Calculated properties

gas-phase reaction GeH3(NHtBu) → GeH3 + NHtBu
functional: a collision-limit estimate on r2SCAN-D4//PBE0-D3(BJ)
remark: not checked against measurements
log10 of an upper bound on the high-pressure rate constant in s⁻¹ (200 °C): -13.9
log10 of an upper bound on the high-pressure rate constant in s⁻¹ (300 °C): -8.2
log10 of an upper bound on the high-pressure rate constant in s⁻¹ (400 °C): -4.2

a-InGaZnO (In:Ga:Zn = 2:1:2), In atom (bonded to 6 O; 3.51 Å from the defect) at an O vacancy holding two H (charge 0; as two H on metals; the missing O was bonded to 1 In, 1 Ga and 2 Zn; nearest metals Zn at 2.0 Å, Zn at 2.0 Å, Ga at 2.5 Å, In at 2.8 Å and Zn at 3.1 Å)
functional: HSE06 on r2SCAN geometries
remark: such values missed their lab check, which had only other elements; a learned potential made the glass; includes a lasting rearrangement of the glass
quadrupole coupling C_Q of ¹¹⁵In: 204 MHz

the gas-phase dissociative ionization e⁻ + LiCp → Li⁺ + Cp + 2 e⁻
functional: B2GP-PLYP-D3(BJ)//ωB97X-D3(BJ)
remark: not checked against measurements
thermochemical threshold energy at 0 K: 9.12 eV

amorphous oxide of Ga and Zn in the atomic ratio 1:2, Ga atom (neighbours O at 1.82, 1.87 and 1.90 Å; nearest metal Zn at 2.74 Å; 2.55 Å from the defect) with the most spin in its sphere at interstitial H (charge 0; as a hydroxyl; nearest metals Ga at 2.4 Å, Zn at 2.5 Å, Ga at 2.6 Å, Zn at 2.7 Å and Zn at 2.8 Å)
functional: LAK on r2SCAN geometries
remark: a learned potential made the glass; this form is never the stable one in HSE06
net s spin on the atom (in its PAW sphere): 0.092 electrons
net p spin on the atom (in its PAW sphere): 0.095 electrons
net d spin on the atom (in its PAW sphere): 0.010 electrons

SiH₂OH* dissociation to SiHOH* + H* at the (110) surface of tungsten
functional: r2SCAN+rVV10//rev-vdW-DF2
remark: not checked against measurements
reaction energy (each species adsorbed separately): -0.48 eV

corundum (Al₂O₃), Clᵢ
functional: r2SCAN meta-GGA
remark: the guest may have taken a host atom's site
distance from the Cl atom to its nearest neighbour, Al (charge +1): 2.13 Å
distance from the Cl atom to its nearest neighbour, Al (charge -1): 2.16 Å

gaseous Al(EtCp), name: (ethylcyclopentadienyl)aluminium
functional: CCSD(T)//ωB97X-D3(BJ)
remark: not checked against measurements
vertical ionization energy: 7.79 eV
adiabatic ionization energy: 7.46 eV

AlCl₂ on Mo(321)
functional: rev-vdW-DF2
remark: some starts fell apart, so it may be short-lived
net Bader charge on the adsorbate: -0.23 e
work function change on adsorption (one adsorbate per 1.11 nm²): 0.08 eV
highest harmonic wavenumber of the adsorbate: 340 cm-1

a-InGaZnO (In:Ga:Zn = 1:1:2), O atom (bonded to 2 Ga and 1 Zn; to 1 In and 2 Ga without the defect; 3.09 Å from the defect) at an O vacancy (charge +2; the missing O was bonded to 1 In, 1 Ga and 2 Zn; nearest metals Zn at 1.8 Å, In at 2.3 Å, Zn at 2.5 Å, Zn at 3.0 Å and Ga at 3.1 Å)
functional: r2SCAN meta-GGA
remark: not checked against measurements; a learned potential made the glass; includes a lasting rearrangement of the glass; without the cell's charged background, about 0.2 eV higher per unit of positive charge; with the core hole its sign may differ
initial-state O 1s binding-energy shift (relative to its element's mean in the defect-free film): 0.10 eV
initial-state O 1s binding-energy shift (relative to the same atom without the defect): -0.25 eV

the reaction MoO(NH2)Cl2* + H* → MoO(NH2)Cl* + HCl* on Mo/N-terminated β-Mo2N(001)
functional: RPBE//rev-vdW-DF2
remark: this method puts whole depositions too far uphill
reaction energy (each species adsorbed separately): 2.09 eV

surface-fluorinated monoclinic ZrO₂(-111) (F coverage: 18.0 atoms/nm²), ligand transfer F* + AlCl(CH3)2 → Cl* + AlF(CH3)2, which hands Cl to a top Zr atom (originally bonded to 5 F and 3 O), 1.33 nm² supercell
functional: transition-state theory on RPBE//r2SCAN+rVV10
remark: r2SCAN+rVV10 missed its lab check on barriers; a higher saddle may lie on the way; the barrier may be largely the molecule's release from another site; the products lie above the transition state; the starting site has a lower form; the surface is metastable, as it has a lower form
log10 of the rate of crossing the barrier in s⁻¹ (from the gas at 1 Torr, per free site, 150 °C): -9.5
log10 of the rate of crossing the barrier in s⁻¹ (from the gas at 1 Torr, per free site, 250 °C): -7.8
log10 of the rate of crossing the barrier in s⁻¹ (from the gas at 1 Torr, per free site, 350 °C): -6.5

gas-phase dissociative ionization e⁻ + GeEt2 → GeEt + C2H5⁺ + 2 e⁻
functional: CCSD(T)//ωB97X-D3(BJ)
remark: not checked against measurements
thermochemical threshold energy at 0 K: 10.68 eV